Calculated properties

| Crystal | Symmetry | System | Method | Result | measured |
|---|---|---|---|---|---|
| monoclinic Pd5Se2 | C2/c, No. 15 | - | r²SCAN | mass density 9.96 g/cm^3; decomposition energy (negative if stable) 38 meV atom⁻¹; cohesive energy of the solid 3.85 eV per atom; electronic density of states at the Fermi level N(E_F) 0.53 per eV per atom | - |
| hexagonal InCd2Pd | P63cm, No. 185 | no spin | r²SCAN | mass density 9.19 g/cm^3; cohesive energy of the solid 2.47 eV per atom; electronic density of states at the Fermi level N(E_F) 0.233 per eV per atom | - |
| monoclinic Ba2RbP5O15 | Pc, No. 7 | - | r²SCAN+rVV10 | mass density 3.69 g/cm^3; decomposition energy (negative if stable) 7 meV atom⁻¹; cohesive energy of the solid 5.57 eV per atom | - |
| PbCrO4 | Pnma | - | r²SCAN+rVV10 | mass density 6.40 g/cm^3; decomposition energy (negative if stable) 19 meV atom⁻¹; cohesive energy of the solid 4.82 eV per atom | density = 6.21 g/cm³ (orthorhombic); PbCrO4 (P21/c): cohesive energy = 2519.2 kJ/mol (298.15 K, atomisation enthalpy at 298 K) |
| Pt3Si4 | C2/m | - | r²SCAN | mass density 10.35 g/cm^3; decomposition energy (negative if stable) 53 meV atom⁻¹; cohesive energy of the solid 5.64 eV per atom; electronic density of states at the Fermi level N(E_F) 0.30 per eV per atom | - |
| trigonal La3Te2S | P-3m1, No. 164 | - | r²SCAN+rVV10 | mass density 6.34 g/cm^3; decomposition energy (negative if stable) 22 meV atom⁻¹; cohesive energy of the solid 5.49 eV per atom; electronic density of states at the Fermi level N(E_F) 0.66 per eV per atom | - |
| orthorhombic ThGe2 | Cmcm, No. 63 | - | r²SCAN | mass density 8.86 g/cm^3; decomposition energy (negative if stable) 22 meV atom⁻¹; cohesive energy of the solid 5.21 eV per atom; electronic density of states at the Fermi level N(E_F) 0.33 per eV per atom | density = 8.64 g/cm³ (ZrSi2 type, pycnometry) |
| triclinic ZrHf3O | P-1, No. 2 | - | r²SCAN | mass density 11.56 g/cm^3; decomposition energy (negative if stable) 21 meV atom⁻¹; cohesive energy of the solid 6.70 eV per atom; electronic density of states at the Fermi level N(E_F) 0.41 per eV per atom | - |